{"formula": "S substituting for Si at the coincidence interface of C54 TiSi2(001) with Si-terminated 3C-SiC(111)", "case": "most stable site, one solute atom per 0.59 nm², matched at 3:7 surface cells, rotated by 10.7°, SiC strained by 1.6% and 1%, with a the shortest axis and c the longest", "xc": "r²SCAN", "remark": "an idealized interface, with no sites tried inside the SiC", "distance between the sulfur solute and its closest titanium neighbor [Å]": 2.39, "distance between the sulfur solute and its closest silicon neighbor [Å]": 2.42, "Bader charge of the S solute [e]": -1.16, "V_Vor(S solute) [Å³]": 15.5}
{"formula": "S substituting for Si at the coincidence interface of C54 TiSi2(001) with Ru(0001)", "case": "most stable site, one solute atom per 0.79 nm², matched at 1:3 surface cells, rotated by 29.9°, Ru strained by 2% and 1.4%, with a the shortest axis and c the longest", "xc": "r²SCAN", "remark": "an idealized interface, with no sites tried inside the Ru", "distance between the sulfur solute and its closest titanium neighbor [Å]": 2.43, "distance between the sulfur solute and its closest silicon neighbor [Å]": 2.57, "Bader charge of the S solute [e]": -1.17, "V_Vor(S solute) [Å³]": 14.4}
{"formula": "S substituting for Ni at the coincidence interface of Si-terminated NiSi2(111) with Ti-terminated TiN(111)", "case": "most stable site, one solute atom per 0.88 nm², matched at 7:12 surface cells, rotated by 10.9°, TiN strained by -2.8% and -2.8%", "xc": "r²SCAN", "remark": "an idealized interface, with no sites tried inside the TiN", "distance between the sulfur solute and its closest titanium neighbor [Å]": 2.33, "distance between the sulfur solute and its closest silicon neighbor [Å]": 2.38, "distance between the sulfur solute and its closest nickel neighbor [Å]": 3.16, "Bader charge of the S solute [e]": -1.33, "Hirshfeld magnetic moment of the S solute [μ_B]": 0.00, "V_Vor(S solute) [Å³]": 14.7}
{"formula": "S substituting for Ru at the coincidence interface of RuAl(110) with Ti-terminated TiN(111)", "case": "optimal segregation site, A = 1.64 nm² per solute, coincidence lattice of 13:21 surface meshes, azimuthal rotation 11.3°, TiN strained by 1.7% and -1.2%", "xc": "r²SCAN", "remark": "an idealized interface, with no sites tried inside the TiN", "distance between the sulfur solute and its closest titanium neighbor [Å]": 2.40, "distance between the sulfur solute and its closest ruthenium neighbor [Å]": 2.44, "distance between the sulfur solute and its closest aluminum neighbor [Å]": 2.46, "distance between the sulfur solute and its closest nitrogen neighbor [Å]": 3.28, "Bader charge of the S solute [e]": -1.58, "Hirshfeld magnetic moment of the S solute [μ_B]": 0.00}
{"formula": "S substituting for Al at the coincidence interface of Al3Sc(111) with Ti(0001)", "case": "most stable site, one solute atom per 0.87 nm², matched at 1:4 surface cells, rotated by 0°, Ti strained by -1.6% and -1.6%", "xc": "r²SCAN", "remark": "an idealized interface, with no sites tried inside the Ti", "distance between the sulfur solute and its closest titanium neighbor [Å]": 2.46, "distance between the sulfur solute and its closest aluminum neighbor [Å]": 2.65, "distance between the sulfur solute and its closest scandium neighbor [Å]": 2.80, "Hirshfeld magnetic moment of the S solute [μ_B]": 0.00, "V_Vor(S solute) [Å³]": 16.5}
{"formula": "S substituting for Si at the coincidence interface of tetragonal WSi2(110) with Ti-terminated TiN(111)", "case": "most stable site, one solute atom per 0.71 nm², matched at 4:9 surface cells, rotated by 0.2°, TiN strained by 1.2% and 0.4%", "xc": "r²SCAN", "remark": "an idealized interface, with no sites tried inside the TiN", "distance between the sulfur solute and its closest titanium neighbor [Å]": 2.37, "distance between the sulfur solute and its closest tungsten neighbor [Å]": 2.48, "distance between the sulfur solute and its closest silicon neighbor [Å]": 2.61, "Bader charge of the S solute [e]": -1.08, "Hirshfeld magnetic moment of the S solute [μ_B]": 0.00, "V_Vor(S solute) [Å³]": 13.4}